Simulation summary

RuMo2Al (Ama2) was studied in HSE, where its calculated band gap equals 0.00 eV.
GaAlP2 (C2/m) was studied in GGA-PBEsol, where its lowest optical phonon at the zone centre (negative if imaginary) equals 70.99 cm⁻¹, its mean lattice thermal conductivity at 300 K equals 29.33 W/(m K) and its mean lattice thermal conductivity at 300 K with a single isotope of each element equals 30.02 W/(m K).
Within optB88-vdW, HfNbSnC (P-3m1) is found to have a density of states within about 0.2 eV of the Fermi level of 0.383 states/eV per atom.
Cu2ZnSnS4 (I-42m) (+1.5% uniaxial strain along [100]) was studied in DFT-LDA, where its energy relative to the unstrained cell equals 0.749 meV/atom and its uniaxial stress, positive in tension equals 0.866 GPa.
SrAu4Ag (F-43m) was studied in BLYP (remark: doubtful), where its density of states within about 0.2 eV of the Fermi level equals 0.414 states/eV per atom.
Within vdW-DF2, SnGe5Si2 (Cmm2) (+3% equibiaxial strain in (001)) is found to have a density of states within about 0.2 eV of the Fermi level of 0.077 states/eV per atom, an energy relative to the unstrained cell of 11.89 meV/atom and a mean in-plane stress, positive in tension of 2.361 GPa.
SnHf2SiO8 (Immm) was studied in r²SCAN, where its lowest optical phonon at the zone centre (negative if imaginary) equals 53.84 cm⁻¹, its mean lattice thermal conductivity at 300 K equals 13.38 W/(m K) and its mean lattice thermal conductivity at 300 K with a single isotope of each element equals 13.52 W/(m K).
Within HSE, CuNb2Sb3 (P-4m2) (+1.5% strain along [001], no Poisson relaxation) is found to have a lowest optical phonon at the zone centre (negative if imaginary) of 91.81 cm⁻¹.